We ran PET-MAD-S 1.6 (machine-learned potential) on In2Au6SnSb (Pmm2) and found that its heat of formation is -0.10 eV/atom.
When Sr3TaN3 (Cmcm) is calculated with PET-MAD-S 1.6+D3(BJ) (machine-learned potential), the heat of formation is -1.18 eV/atom.
We ran r2SCAN on Ba3NiRu2Ir3As6 (F222) and found that its heat of formation is -0.78 eV/atom.
When Hf4Zr2C3O2 (C2) is calculated with LDA (remark: doubtful: it includes the strain energy of another functional's geometry), the heat of formation is -1.74 eV/atom.
When Cu4Al (P21/m) is calculated with PBEsol, the heat of formation is -0.17 eV/atom.
We ran PET-MAD-S 1.6 (machine-learned potential) on Cu3Si (Pm-3m) and found that its heat of formation is -0.03 eV/atom. As measured, Cu3Si (phase not stated) has a formation enthalpy of -13.6 kJ/mol, or -0.0352 eV/atom.
When LaY2Ga3N6 (C2) is calculated with PET-OMAD-S (machine-learned potential), the heat of formation is -0.97 eV/atom.
When Sr2InGaO5 (Ima2) is calculated with PBEsol, the heat of formation is -2.34 eV/atom.
When MnCrIr6 (P-6m2) is calculated with LDA (remark: doubtful: it includes the strain energy of another functional's geometry), the heat of formation is -0.14 eV/atom.
We ran r2SCAN+D3(BJ)-ATM on InAl3BAs5 (R3m) and found that its heat of formation is -0.28 eV/atom.
We ran r2SCAN on Y3Ru2Ni (P4/mmm) and found that its heat of formation is -0.36 eV/atom.
We ran PET-OMAD-S (machine-learned potential) on Ir2Sn3 (C2/c) and found that its heat of formation is -0.25 eV/atom.